{"formula": "dissociation of adsorbed SiCl into adsorbed Cl and Si on Ru(0001)", "xc": "harmonic transition-state theory on r2SCAN+rVV10//rev-vdW-DF2", "remark": "the same calculation in rev-vdW-DF2 missed its lab check on barriers", "base-10 logarithm of the forward reaction rate constant in s⁻¹ at 200 °C": 7.3, "base-10 logarithm of the forward reaction rate constant in s⁻¹ at 300 °C": 8.2, "base-10 logarithm of the forward reaction rate constant in s⁻¹ at 400 °C": 8.9, "base-10 logarithm of the per-site reverse rate constant in s⁻¹ at 300 °C and unit coverages": 5.1}
{"formula": "reaction NH3* + O* → NH2* + OH* on the Mo(111) surface", "xc": "harmonic transition-state theory on rev-vdW-DF2", "remark": "this method missed its lab check on barriers", "log10 k_fwd (s⁻¹ per site, unit coverages) at 200 °C": 10.2, "log10 k_fwd (s⁻¹ per site, unit coverages) at 300 °C": 10.5, "log10 k_fwd (s⁻¹ per site, unit coverages) at 400 °C": 10.7, "base-10 logarithm of the per-site reverse rate constant in s⁻¹ at 300 °C and unit coverages": 10.2}